When the (101) facet of NiTmGe3 [No. 65] (nonmagnetic calculation) is calculated with r²SCAN, the WF is 4.1 eV.